Computed values

WMo2S2Se2Te2 [P3m1] (P3m1 order with 4% unlike pairs) was studied in HSE06 (remark: doubtful: it includes the strain energy of another functional's geometry), where its relative energy taking the P3m1 atomic ordering with 0% unlike-species pairs as zero equals -2.066 meV per atom.

Within HSE06, Ta3NbW2C3 [No. 156] (12% unlike-species pairs, P3m1 ordering) (remark: doubtful: it includes the strain energy of another functional's geometry) is found to have a relative energy taking the P3m1 atomic ordering with 0% unlike-species pairs as zero of -9.014 meV per atom.

W3S2Se2Te2 [P3m1] (P3m1 order with 4% unlike pairs) was studied in rev-vdW-DF2, where its relative energy taking the P3m1 atomic ordering with 0% unlike-species pairs as zero equals -3.058 meV per atom.

Rb2SnPbAsBi [No. 156] (50% unlike-species pairs, P3m1 ordering) was studied in r2SCAN, where its relative energy taking the P3m1 atomic ordering with 0% unlike-species pairs as zero equals 4.018 meV per atom.

Nb2SSeTe2 [No. 156] (10% unlike-species pairs, P3m1 ordering) was studied in HSE06 (remark: doubtful: it includes the strain energy of another functional's geometry), where its relative energy taking the P3m1 atomic ordering with 0% unlike-species pairs as zero equals -0.802 meV per atom.

WMo3S4Se2Te2 [P3m1] (P3m1 order with 8% unlike pairs) was studied in r²SCAN+D3(BJ), where its relative energy taking the P3m1 atomic ordering with 0% unlike-species pairs as zero equals -0.864 meV per atom.